Computed values

At the DD-PBE0 on HSE06 geometries level, the (V_Si–Ga_Si) defect complex in c-Si (charge 0, spin 1/2, about Cs symmetry, nucleus: Ga with 3 Si at 2.37 to 2.38 Å, part of the defect, 4.06 Å from the atom with the most spin) shows a spin density integrated over the atom's Voronoi cell of 0.004 electrons. At the r2SCAN on HSE06 geometries level, the (N_C–F_C) defect complex in 4H-SiC in P6₃mc, no. 186 (4H polytype, charge +1, spin 1/2, on the hexagonal site of C and the quasi-cubic site of C, about C1 symmetry, nucleus: C with 4 Si at 1.88 Å, 4.93 Å from the atom with the most spin) (remark: this charge is never the stable one) shows a spin density integrated over the atom's Voronoi cell of 0.035 electrons. According to DFT-HSE06, the (C_O–C_O) defect complex in m-HfO₂ (charge -1, spin 1/2, on the O site with 4 Hf at a mean 2.20 Å and the O site with 3 Hf at a mean 2.08 Å, about C1 symmetry, nucleus: Hf with 6 O at 2.02 to 2.51 Å and 1 C at 2.23 Å, 2.23 Å from the atom with the most spin) has a spin density integrated over the atom's Voronoi cell of 0.072 electrons, a p-orbital spin population in the atom's PAW sphere of 0.001 electrons and a d-orbital spin population in the atom's PAW sphere of 0.059 electrons. According to r2SCAN on HSE06 geometries, the (N_O–Ga_Si) defect complex in α-quartz SiO₂ in P3₂21, no. 154 (charge 0, spin 1, about C1 symmetry, nucleus: Si with 3 O at 1.59 Å and 1 N at 1.77 Å, 1.77 Å from the atom with the most spin) has a spin density integrated over the atom's Voronoi cell of 0.002 electrons.